DFT results

formula	system	method	remark	barrier height ΔE‡ above the adsorbed pre-reaction complex [eV]	overall energy barrier (largest increase from any state to a subsequent one, including desorption) [eV]
(101) surface of α-cristobalite SiO2 with a single-silanol density of 4.9 nm⁻²	etch step (*O)SiF(CH3)2 + HF(g) + NH3(g) → *OH + NH3(g) + SiF2(CH3)2(g) (HF breaking the last Si-O back bond, with NH3 as the proton's relay), 1.63 nm² cell	rev-vdW-DF2//r2SCAN+rVV10	r2SCAN+rVV10 missed its lab check on barriers; a barrierless path may exist; a higher saddle may lie on the way; a proton is already shared or passed in the adsorbed state	1.02	1.74